Simulation summary

formula  symmetry  case  functional  remark  formation energy E_f [eV]
RbTlClBr  P4/mmm  neutral Br interstitial, 32-atom cell, from the pure elements  AM05  doubtful: it includes the strain energy of another functional's geometry  0.4
Pb₄S₃Se  Cmmm, No. 65  neutral antisite Se on the Pb sublattice (site 3 of 4), 32-atom cell, from the pure elements  HSE06 hybrid DFT  doubtful: it includes the strain energy of another functional's geometry  2.3
HfPd₃Ga₂  P3̄m1, No. 164  neutral Ga monovacancy (next to 3 Ga, 3 Hf and 8 Pd), 36-atom cell, from the pure elements  PET-OMAD-S (machine-learned potential)  -  1.5
AgCrTiS₄  P2, No. 3  neutral S monovacancy (next to 2 Ag, 1 Cr and 2 Ti), 28-atom cell, from the pure elements  PET-OMat-S (machine-learned potential)  -  1.7
Hg₃ZnSe₂Te₂  R3m, No. 160  neutral Zn monovacancy, 32-atom cell, from the pure elements  DFT (PBEsol)  -  1.5
RuPtAl2  P4/mmm  neutral Pt-on-Al antisite, 32-atom cell, from the pure elements  r2SCAN meta-GGA  -  2.7
La₄Ni₃Sb₈  Fmm2, No. 42  neutral Ni monovacancy (site 1 of 2), 30-atom cell, from the pure elements  BEEF-vdW  doubtful: it includes the strain energy of another functional's geometry  0.5
SnSi₃O₈  C2, No. 5  neutral O monovacancy (site 1 of 4), 24-atom cell, from the pure elements  r2SCAN+rVV10  doubtful: it includes the strain energy of another functional's geometry  5.5
SrAu10Zn2  P-1  neutral Zn-on-Au antisite (site 2 of 6), 26-atom cell, from the pure elements  r2SCAN meta-GGA  -  -0.5
Cd₄HgZnTe₆  Cm, No. 8  neutral Te monovacancy (site 4 of 6), 36-atom cell, from the pure elements  r2SCAN+rVV10  doubtful: it includes the strain energy of another functional's geometry  2.1
Ge₃Sb₂SeTe₅  Cm, No. 8  neutral Cu interstitial, 33-atom cell, from the pure elements  optB88-vdW  doubtful: it includes the strain energy of another functional's geometry  1.2
MoPd₃  I4/mmm, No. 139  neutral antisite Mo on the Pd sublattice (site 2 of 2), 36-atom cell, Mo-rich  PET-OMat-S (machine-learned potential)  -  0.3
BiIn₂SbTe₆  Cm, No. 8  neutral Cu interstitial, 30-atom cell, from the pure elements  PET-OMAD-S (machine-learned potential)  doubtful: it includes the strain energy of another functional's geometry  0.3
Rh₂PtIn  P4/mmm, No. 123  neutral Pt monovacancy, 32-atom cell, from the pure elements  DFT-LDA  doubtful: it includes the strain energy of another functional's geometry  2.2
Cd3Hg3Zn2Se8  Cmm2  neutral Se vacancy (next to 3 Hg and 1 Zn), 32-atom cell, from the pure elements  DFT-LDA  doubtful: it includes the strain energy of another functional's geometry  2.2
CeNiGa  P6̄2m, No. 189  neutral Ga monovacancy, 27-atom cell, from the pure elements  MACE-MPA-0 (machine-learned potential)  -  2.1